First-principles data

- a-Ni–Si–B (74 at.% Ni, 6 at.% Si and 20 at.% B): DFT (r2SCAN) (remark: a learned potential made the glass) harmonic specific heat at 100 K 0.228 J/(g K), harmonic specific heat at 150 K 0.326 J/(g K), harmonic specific heat at 200 K 0.387 J/(g K), harmonic specific heat at 250 K 0.425 J/(g K), harmonic specific heat at 300 K 0.451 J/(g K), harmonic specific heat at 400 K 0.480 J/(g K)
- non-crystalline Ti0.62Nb0.24Lu0.14Ox: r²SCAN+rVV10 (remark: a learned potential made the glass) harmonic specific heat at 100 K 0.196 J/(g K), harmonic specific heat at 150 K 0.307 J/(g K), harmonic specific heat at 200 K 0.395 J/(g K), harmonic specific heat at 250 K 0.462 J/(g K), harmonic specific heat at 300 K 0.511 J/(g K), harmonic specific heat at 400 K 0.575 J/(g K)